Crystal, Space group, System, Method, Result
NbLiN2, Cm, -, r2SCAN+rVV10, ΔH_f -1.15 eV/atom
NbLuBa2O6, C2/m, "gap: HSE06, wavelength: 589, thickness: 500", "r2SCAN with independent particles and HSE06's gap, at long wavelengths", index of refraction n(λ → ∞) at the independent-particle level 2.08; static birefringence Δn (IPA) 0.001
Pt2Li7As3, P3m1, -, DFT-PBE, calculated density 6.50 g/cm^3; signed distance to the hull of all other phases (positive above) 20 meV per atom; E_coh 3.26 eV/atom; total DOS at the Fermi energy 0.25 per eV per atom
CdNa4S3, Imm2, -, DFT-r2SCAN, calculated density 2.55 g/cm^3; signed distance to the hull of all other phases (positive above) 23 meV per atom; E_coh 2.94 eV/atom